| formula | space group | case | method | remark | result |
|---|---|---|---|---|---|
| Bi2Ba2O5 | P4/mmm, tetragonal | - | PBEsol | - | lowest optical-branch frequency at the BZ center (negative for an imaginary mode) -50.16 cm^-1 |
| Ga2Ir | Immm, orthorhombic | - | PBEsol | - | bulk modulus B 189 GPa |
| Nb3HfCN3 | P3m1, trigonal | - | PBEsol | - | C33 608.3 GPa; C44 140.4 GPa; isotropic Poisson ratio (VRH) 0.270; polycrystalline longitudinal elastic wave velocity vl 7.434 km s⁻¹; polycrystalline transverse sound velocity 4.171 km s⁻¹; Debye temperature (elastic) 625.2 K |
| InHfSc2C | P4/mmm, tetragonal | +1.5% uniaxial strain along [110], other dimensions held | PBEsol | without LO-TO splitting | maximum zone-center phonon frequency (no LO-TO splitting) 552 cm^-1 |
| delta-Al3Pd2 | - | +1% biaxial strain in the (11-20) plane | EAM (force field) | - | mean atomic volume 17 Å³ per atom |
| Sr3InO | Pm-3m | +2% biaxial strain in the (001) plane, other dimensions held | HSE06 | - | lowest optical-branch frequency at the BZ center (negative for an imaginary mode) 72.87 cm^-1 |
| PtInHf4N2 | P-6m2, hexagonal | - | HSE06 | - | calculated E_gap 0.0 eV |
| ordered Rb2Sn0.5Ge1.5SbBi | Cm, monoclinic | - | PET-OMat-S+D3(BJ) (machine-learned potential) | - | polycrystalline transverse sound velocity 1.596 km s⁻¹; Debye temperature (elastic) 160.3 K |
| Ir2SrAs2 | I4/mmm, tetragonal | - | PET-OMAD-S (machine-learned potential) | without LO-TO splitting | maximum zone-center phonon frequency (no LO-TO splitting) 250 cm^-1 |
| Mo2TiNb | Imm2, orthorhombic | - | HSE12s | - | calculated E_gap 0.0 eV |
| AcNaSbH | P-6m2, hexagonal | -1% uniaxial strain along [0001] | PBEsol | - | lowest optical-branch frequency at the BZ center (negative for an imaginary mode) 70.68 cm^-1 |
| Ni3O8 | R-3, rhombohedral | - | PBEsol | not the ground state; without LO-TO splitting | maximum zone-center phonon frequency (no LO-TO splitting) 872 cm^-1 |
| Al2Zr | P6/mmm, hexagonal | -3% uniaxial strain along [1-100] | vdW-DF3-opt2 | - | mean atomic volume 18 Å³ per atom |
| PbGaAlO4 | P4/nbm | - | MACE-MPA-0 (machine-learned potential) | - | formation energy -2.0 eV per atom |
| Ge6S2SeTe3 | C2/m | - | r2SCAN | - | crystal density 5.675 g/cm³; average nearest-neighbor distance 2.800 Å; unit-cell parameter a 7.029 Å; lattice constant b 12.17 Å; length of lattice vector c 6.984 Å; lattice parameter β (conventional cell) 109.6 ° |
| ordered Sc0.5Ga0.25Al0.25N | P4/mmm, tetragonal | +2.4% biaxial strain in the (001) plane | r2SCAN | - | energy relative to the unstrained structure 14.38 meV atom⁻¹; average in-plane stress (tensile positive) 8.932 GPa |